First-principles data

elementary step SiH3SiHSiH3* → SiH3SiH* + SiH3* over (Ni,Si)-terminated NiSi(010) indexed with b < a < c by harmonic transition-state theory on r²SCAN+rVV10//rev-vdW-DF2 (remark: the same calculation in rev-vdW-DF2 missed its lab check on barriers; the surface itself rearranges; an adsorbate has partly split) => log10 of the forward rate coefficient in s⁻¹ at 200 °C 9.4, log10 of the forward rate coefficient in s⁻¹ at 300 °C 10.1, log10 of the forward rate coefficient in s⁻¹ at 400 °C 10.6
splitting of chemisorbed CH3CCH2 into adsorbed CH3CCH and a hydrogen adatom on Al-terminated NiAl(100) by harmonic transition-state theory on rev-vdW-DF2 (remark: this method missed its lab check on barriers) => log10 of the forward rate coefficient in s⁻¹ at 200 °C 8.5, log10 of the forward rate coefficient in s⁻¹ at 300 °C 9.3, log10 of the forward rate coefficient in s⁻¹ at 400 °C 9.8, log10(k_rev/s⁻¹) at 300 °C, per site at unit coverages 5.4
polar orthorhombic (Pca21) HfO2 with La on 6.25% of the cation sites and compensating vacancies on 1.56% of the O sites, (111) film at +3% biaxial strain, one quasi-random Hf30La2O63 cell, uniform polarization reversal through the tetragonal structure by r²SCAN+rVV10 (remark: not checked against measurements; the tetragonal structure is no minimum here, so the path may pass by others) => total energy change on polarization reversal with the dopant configuration frozen 35.1 meV per formula unit, ½ΔP on switching, c-axis component 37.1 μC cm⁻², out-of-plane spontaneous polarization 20.9 μC cm⁻²
AlN, nitrogen-site vacancy paired with germanium at the aluminum position, net magnetization 0 μB (q = 0), 1 μB (q = -1), metastable geometry for q = 0 by DD-r²SCAN (remark: one charge is never the lowest (negative U); such values missed their lab check) => Franck–Condon relaxation energy in charge state 0 after a vertical transition from charge state -1 0.82 eV, HR factor, q = 0, starting at the q = -1 geometry 15, effective mode energy in charge state 0, one-dimensional 0/-1 configuration coordinate 46 meV, Franck–Condon relaxation energy in charge state -1 after a vertical transition from charge state 0 0.82 eV, HR factor, q = -1, starting at the q = 0 geometry 15, effective mode energy in charge state -1, one-dimensional 0/-1 configuration coordinate 47 meV
diamond-cubic Ge (space group Fd-3m), As on Ge's site next to P on Ge's site, net spin 1 μB at charge +1 and 0 μB at charge 0, in a metastable form at charge 0 by DD-r²SCAN + one-dimensional multiphonon theory with HSE06 coupling (remark: the pair isn't bound at some charges; such values missed their lab check badly, and real capture can be far faster) => direct multiphonon hole capture cross-section at 300 K, charge state 0 7.2e-16 cm²
tetragonal (P42/nmc) Hf0.5Zr0.5O2 with Ga on 9.38% of the cation sites and P on 9.38% of the cation sites, stress-free, one quasi-random Hf13Zr13Ga3P3O64 cell by r²SCAN+rVV10 (remark: the tetragonal cell is distorted, and is tetragonal only on average) => effective coordination number (ECN) of Ga 4.9, mean bond length at Ga sites 1.938 Å, effective coordination number (ECN) of Hf 6.5, mean bond length at Hf sites 2.129 Å, effective coordination number (ECN) of Zr 6.3, mean bond length at Zr sites 2.131 Å
NO/Rh(100) by r²SCAN+rVV10//rev-vdW-DF2 (remark: the same calculation in rev-vdW-DF2 missed its lab check on binding energies) => adsorption Gibbs free energy ΔG_ads(T, p) at T = 200 °C and p = 10 Pa, harmonic approximation -1.61 eV, adsorption Gibbs free energy ΔG_ads(T, p) at T = 300 °C and p = 10 Pa, harmonic approximation -1.37 eV, adsorption Gibbs free energy ΔG_ads(T, p) at T = 400 °C and p = 10 Pa, harmonic approximation -1.13 eV
amorphous Ga-Zn oxide (Ga:Zn = 5:1), O atom (bonded to 3 Ga; 2.69 Å from the defect) at an O vacancy holding one H (charge -1; as H on metal; the missing O was bonded to 3 Ga; nearest metals Ga at 1.6 Å, Ga at 2.1 Å, Ga at 2.2 Å, Zn at 3.2 Å and Ga at 3.6 Å) by LAK on r²SCAN geometries (remark: such values missed their lab check; a learned potential made the glass; metals trap two of the electrons) => ¹⁷O quadrupolar coupling constant C_Q 5.78 MHz